Computed values

r2SCAN gives Tb5ZrN6 (C2/m) a formation energy of -1.96 eV per atom.

r2SCAN gives tetragonal Ga2MgP4Sn (I-4, #82) a volume of 22.5 Å³ per atom.

r2SCAN gives CuScHf2N4 (Cmmm) a shear modulus of 135 GPa and a Young's modulus of 337 GPa.

r2SCAN+rVV10 (on a learned potential's structures, which DFT didn't relax again where its forces were small, with any size correction from that potential's own relaxations) predicts that tetragonal ClIn (I-42m, #121) (ion: Cl, by: vacancy, directions: 3) has a migration barrier for Cl by vacancies in all three directions of 0.19 eV.

HSE06, of the electrons alone, at long wavelengths gives monoclinic Al4CaMgO8 (P2_1/m, #11) a birefringence of 0.005 and a refractive index of 1.781.

HSE06 gives orthorhombic O12Pb2PdSn3 (Cmmm, #65) a calculated band gap with spin-orbit coupling of 2.03 eV.

r2SCAN+U predicts that trigonal Mg2O3V (P-3m1, #164) has a formation energy of -2.74 eV per atom.

r2SCAN gives the (001) surface of Hf2IrHg (P4/nmm) a work function of 4.06 eV.

r2SCAN predicts that tetragonal Co3MoTi4 (P4/mmm, #123) has a volume of 14.0 Å³ per atom.

r2SCAN predicts that orthorhombic Ca5Ge10Y4 (Cmmm, #65) has a density of 4.78 g/cm³, an energy above competing phases of 26 meV/atom, a cohesive energy of 4.25 eV/atom and a states at Fermi level of 0.30 per eV per atom.

r2SCAN predicts that tetragonal Ir2O6Pd (P4_2/mnm, #136) (remark: the magnetic order is undecided) has a largest atomic moment of 0.29 μB, a magnetisation of 0.12 T, a size of the spin polarisation at Fermi level of 37 % and a lead of parallel spins over the best other order of 0.0 meV per magnetic atom.

r2SCAN predicts that tetragonal Cl4MgSr (I4_1/a, #88) has a formation energy of -2.48 eV per atom.

r2SCAN predicts that tetragonal CaNa2O4 (I-42d, #122) has a hole self-trapping energy of 1.19 eV and a depth of the self-trapped hole's level of 2.60 eV.

HSE06 gives orthorhombic IrLa3O7 (Cmcm, #63) a calculated least direct gap of 1.38 eV.

r2SCAN predicts that a neutral vacant Al site in rhombohedral AlLu3O6 (R-3, #148) has a change of the net moment by a vacancy of 3 μB.

r2SCAN predicts that cubic As5O12Sc3 (I-43m, #217) has a density of 4.48 g/cm³, an energy above competing phases of 6 meV/atom and a cohesive energy of 5.26 eV/atom.